DFT results

amorphous 3:2:1 indium-gallium-zinc oxide, O atom (bonded to 1 In, 1 Ga and 1 Zn; to 1 In, 1 Ga and 2 Zn without the defect; 3.30 Å from the defect) at an O vacancy with one H 2.4 Å away (charge -1; as H on metal; the missing O was bonded to 1 In, 1 Ga and 2 Zn; the metals nearest to the vacant site are In at 1.7 Å, In at 1.9 Å, Ga at 2.5 Å, In at 2.5 Å and In at 3.4 Å) / HSE06 on r2SCAN geometries (remark: such values missed their lab check; a learned potential made the glass; it may ionize in a larger cell; metals trap two of the electrons, and in HSE06 such forms are almost never as stable as charge +1) / quadrupole coupling C_Q of ¹⁷O: -4.18 MHz
reaction SiH3N(CH3)2* → N(CH3)2* + SiH3* on Ru/Si-terminated CsCl-type RuSi(110) precovered with 6.2 CO per nm², 0.97 nm² cell / r2SCAN+rVV10//rev-vdW-DF2 (remark: the same calculation in rev-vdW-DF2 missed its lab check on clean surfaces' barriers; the surface itself rearranges; no saddle was found on the path) / energy of the proposed path's top relative to the gas-phase reactant: -1.10 eV / energy of the proposed path's top less that on the clean surface, both relative to the gas: 0.07 eV
α-quartz SiO2(10-10) with 7.6 vicinal silanols per nm², etch step (*O)3Si(OH) + HF(g) + NH3(g) → (*O)2SiF(OH) + *OH + NH3(g) (HF breaking the Si-O back bond, with NH3 as the proton's relay), 1.31 nm² cell / rev-vdW-DF2//r2SCAN+rVV10 (remark: not checked against measurements; a proton is already shared or passed in the adsorbed state) / co-adsorption energy of both molecules before reaction (negative if bound): -1.76 eV
silicon carbide (SiC) (space group P63mc, No. 186), wurtzite structure, in shear on (0001) along [1-100], other stresses relaxed / DFT-r2SCAN / distance between the Si-C neighbours that the load stretches most (at 17.5% shear strain): 1.925 Å / distance between the Si-C neighbours that the load stretches most (at 21% shear strain): 1.940 Å / distance between the Si-C neighbours that the load stretches most (at 24.5% shear strain): 1.958 Å / distance between the Si-C neighbours that the load stretches most (at 28% shear strain): 1.983 Å / distance between the Si-C neighbours that the load stretches most (at 31.5% shear strain): 2.030 Å / distance between the Si-C neighbours that the load stretches most (at 33.2% shear strain): 2.064 Å